{"compound": "AlGe2Si2As", "space_group": "Pmn21", "method": "Slack's formula on r2SCAN+rVV10's elastic constants", "lattice thermal conductivity estimated with the Slack equation at 300 K [W m-1 K-1]": 8.6}
{"compound": "Al2Ge2O7", "space_group": "P2/m", "method": "Slack's formula on r2SCAN's elastic constants", "lattice thermal conductivity estimated with the Slack equation at 300 K [W m-1 K-1]": 9.2}